MACE-MPA-0 (machine-learned potential) gives monoclinic Sc3InGa4O12 (space group C2/m) a transverse speed of sound in a polycrystal of 3.834 km/s and an elastic Debye temperature of 564.6 K.
SevenNet-l3i5 (machine-learned potential) predicts that monoclinic Cu4TlIn3Te8 (space group C2) has a transverse speed of sound in a polycrystal of 1.621 km/s and an elastic Debye temperature of 171.4 K.
MACE-MPA-0 (machine-learned potential) predicts that monoclinic Ni2ZnSn3Pb (space group Cm) has a transverse speed of sound in a polycrystal of 1.847 km/s and an elastic Debye temperature of 223.2 K.
MACE-MPA-0 (machine-learned potential) gives BaTaSbO6 (space group P312) a transverse speed of sound in a polycrystal of 2.594 km/s and an elastic Debye temperature of 338.6 K.
PET-MAD-S 1.6+D3(BJ) (machine-learned potential) gives tetragonal Mg8S6TeSe (space group I-42m) a transverse speed of sound in a polycrystal of 2.759 km/s and an elastic Debye temperature of 320.1 K.
r2SCAN meta-GGA predicts that Ta2NiPd3Au2 (space group C222) has a transverse speed of sound in a polycrystal of 2.117 km/s and an elastic Debye temperature of 285.6 K.
MACE-MPA-0 (machine-learned potential) gives tetragonal Fe12Ga2SiGe (space group I4/mmm) a transverse speed of sound in a polycrystal of 2.991 km/s and an elastic Debye temperature of 436.7 K.
MACE-MPA-0 (machine-learned potential) predicts that Ag4ZnCdSi2S4Se4 (space group P1) has a transverse speed of sound in a polycrystal of 1.761 km/s and an elastic Debye temperature of 204.6 K.
DFT (PBEsol) predicts that cubic Nb4Co4SiGe3 (space group P-43m) has a transverse speed of sound in a polycrystal of 3.683 km/s and an elastic Debye temperature of 496.9 K.
PET-OMat-S (machine-learned potential) gives Mg2Pd4Pt2B (space group I4/mmm) a transverse speed of sound in a polycrystal of 2.300 km/s and an elastic Debye temperature of 312.1 K.
r2SCAN meta-GGA gives orthorhombic Pd5PtGe3 (space group Amm2) a transverse speed of sound in a polycrystal of 2.044 km/s and an elastic Debye temperature of 277.4 K.
DFT (PBEsol) gives trigonal MnRh3Ga2 (space group P-3m1) a transverse speed of sound in a polycrystal of 2.991 km/s and an elastic Debye temperature of 419.4 K.
Stillinger-Weber (force field) predicts that orthorhombic Cd3Hg2Se2S3 (space group Imm2) has a transverse speed of sound in a polycrystal of 2.184 km/s and an elastic Debye temperature of 244.4 K.
SevenNet-0+D3(BJ) (machine-learned potential) gives monoclinic Sr2Ag2ZrSe3S2 (space group C2/m) a transverse speed of sound in a polycrystal of 1.926 km/s and an elastic Debye temperature of 224.6 K.
PET-OMat-S (machine-learned potential) gives orthorhombic Rb2Mg2BiAs (space group Imma) a transverse speed of sound in a polycrystal of 1.701 km/s and an elastic Debye temperature of 173.3 K.
MEAM (force field) predicts that Mn2CoNi12 (space group C2/m) has a transverse speed of sound in a polycrystal of 3.080 km/s and an elastic Debye temperature of 459.3 K.
DFT (PBEsol) gives orthorhombic CsNaPtAs2 (space group Cmcm) a transverse speed of sound in a polycrystal of 1.554 km/s and an elastic Debye temperature of 172.2 K.
MACE-MPA-0 (machine-learned potential) gives monoclinic Y5ScAs3Te3 (space group Cm) a transverse speed of sound in a polycrystal of 2.660 km/s and an elastic Debye temperature of 295.2 K.
MACE-MPA-0 (machine-learned potential) gives Zr2PdPtGe2 (space group Pmc21) a transverse speed of sound in a polycrystal of 2.787 km/s and an elastic Debye temperature of 357.6 K.
DFT (PBEsol) gives triclinic V4O2H7F (space group P1) a transverse speed of sound in a polycrystal of 2.880 km/s and an elastic Debye temperature of 454.4 K.
DFT (PBEsol) predicts that Sc2BiSbO8 (space group Cmmm) has a transverse speed of sound in a polycrystal of 3.657 km/s and an elastic Debye temperature of 525.8 K.
PET-OMat-S (machine-learned potential) gives monoclinic IrRuPt8Ni2Si8 (space group Pm) a transverse speed of sound in a polycrystal of 2.292 km/s and an elastic Debye temperature of 314.6 K.
HSE06 hybrid DFT gives triclinic ZnCo3Te4O12 (space group P-1) (remark: not the ground state) a transverse speed of sound in a polycrystal of 2.810 km/s and an elastic Debye temperature of 404.6 K.
MEAM (force field) predicts that orthorhombic Co5Pd3 (space group Amm2) has a transverse speed of sound in a polycrystal of 3.617 km/s and an elastic Debye temperature of 516.8 K.